Simulation summary

crystal, space group, system, theory, result, measured
Ag10GaAl5F28, P-1, -, r²SCAN+rVV10, magnetic moment 0.0 Bohr magnetons per atom, -
Li2ZnSiS4, Pmn21, -, r²SCAN+rVV10, formation energy from the elements -1.2 eV per atom, -
Ga4AsPS3, "Pca2_1, No. 29", -, HSE, calculated smallest valence-to-conduction band separation at the same k-point 2.94 eV; calculated band gap with SOC 2.85 eV, -
Th3AsN3, C2/m, -, r²SCAN, cell volume per atom 21 Å³ per atom, -
CaFeB4 (calcium iron boride), "Pbam, No. 55", -, r²SCAN, K0 182 GPa, -
BaN4 (barium nitride), "I4_1/amd, No. 141", -, r²SCAN+rVV10, cell volume per atom 24 Å³ per atom, -
Pb2ZrO6 (lead zirconium oxide), "Pbcn, No. 60", -, r²SCAN, formation energy from the elements -1.9 eV per atom, -
intermetallic ScNiAl, "Imma, No. 74", -, r²SCAN, mass density 4.71 g/cm³; energy above the convex hull of competing phases 29 meV/atom; cohesion energy 4.71 eV per atom; DOS at the Fermi level 0.54 per eV per atom, -
Mo3O8, P21/m, -, r²SCAN+U, cell volume per atom 13 Å³ per atom, -
ScTe2, P-3m1, -, vdW-DF-cx, cell volume per atom 29 Å³ per atom, -
Pb2PdSn3O12 (lead palladium tin oxide), "Cmmm, No. 65", (0 1 0)-oriented surface, r²SCAN+rVV10, E_surf 1.3 J m-2, -
PbGd15O24 (lead gadolinium oxide), "P1, No. 1", -, r²SCAN, shear modulus of elasticity 56 GPa; E 148 GPa, -
V4TlSe4S4, "Cm, No. 8", -, r²SCAN, formation energy from the elements -0.9 eV per atom, -
tritin tetraoxide, "P2_1/c, No. 14", -, r²SCAN+rVV10, shear modulus of elasticity 35 GPa; E 81 GPa, -
chalcopyrite zinc tin nitride, -, -, HSE, calculated smallest valence-to-conduction band separation at the same k-point 1.19 eV; calculated band gap with SOC 1.19 eV, -
bismuth orthoarsenate, "P2_1/m, No. 11", -, HSE, formation energy from the elements -1.3 eV per atom, BiAsO4 (phase not stated): formation enthalpy = -795.21 kJ/mol (298.15 K)